- ZrOS (P213), (110) surface, ending in S over ZrOS, from the bulk band edges: r2SCAN ionization potential (IP) 6.7 eV
- Fe2O2(TeO3) (P21/c), (10-1)-oriented surface, O-terminated, with O and Fe beneath, from the bulk band edges: r2SCAN+U ionization potential (IP) 6.8 eV
- CaCuAs (P63/mmc), (0001)-oriented surface, terminated by a half layer of Ca, with CuAs beneath, from the bulk band edges: r2SCAN (remark: The ionisation energy lies outside the usual range, so it may be wrong) ionization potential (IP) 1.5 eV
- BiScV2O8 (P-3m1), (11-20)-oriented surface, terminated by 2 O, with BiScV2O4 beneath, from the bulk band edges: r2SCAN ionization potential (IP) 8.2 eV
- Cu2ScO4 (C2/c), (11-1)-oriented surface, O-terminated, with O and 3 Cu beneath, from the bulk band edges: HSE06 ionization potential (IP) 8.3 eV
- IrAs3 (Im-3), (310)-oriented surface, terminated by a half layer of Ir, with As beneath, from the bulk band edges: r2SCAN ionization potential (IP) 4.2 eV
- antifluorite Rb2O, (331)-oriented surface, Rb-terminated, with O beneath, from the bulk band edges: r2SCAN+rVV10 ionization potential (IP) 2.1 eV
- Ag2HgSiSe4 (I-42m), (103)-oriented surface, Ag-terminated, with Se beneath, from the bulk band edges: HSE06 ionization potential (IP) 5.9 eV
- 2H-MoTe2 (P63/mmc), (0001)-oriented surface, Te-terminated, with Mo beneath, from the bulk band edges: r2SCAN+rVV10 ionization potential (IP) 4.9 eV [measured: ionisation energy 4.9 eV ((0001) face, photoemission)]
- MnSnGeO6 (P42nm), (101)-oriented surface, O-terminated, with GeO beneath, from the bulk band edges: r2SCAN+U ionization potential (IP) 7.9 eV
- GaAsO4 (C2221), (110) surface, ending in GaO over O, from the bulk band edges: r2SCAN ionization potential (IP) 9.1 eV
- Ba(OH)I (Pnma), (001)-oriented surface, I-terminated, with H beneath, from the bulk band edges: HSE06 ionization potential (IP) 6.8 eV